Simulation summary

Formula  Case  Theory  Remark  Gallium-71 quadrupolar coupling C_Q [MHz]  η (EFG)
amorphous InGaZnO4 quenched at 270 K/ps  Ga atom (neighbours O at 1.87, 1.88 and 1.91 Å; H at 1.52 Å; nearest metal Ga at 2.89 Å; 1.52 Å from the defect) at interstitial H (charge -1; as H on metal; nearest metals Ga at 1.5 Å, Zn at 2.5 Å, In at 2.6 Å, Zn at 2.9 Å and In at 3.3 Å)  HSE06 on r²SCAN geometries  such values missed their lab check; a learned potential made the glass; usually not the lowest form at this charge  -36.6  0.55